r2SCAN predicts that Ge in Fd-3m (in compression along [111], other stresses relaxed) has a shortest Ge-Ge distance (among the unstrained crystal's neighbours, at the highest stress) of 2.34 Å and a longest Ge-Ge distance (among the unstrained crystal's neighbours, at the highest stress) of 2.46 Å.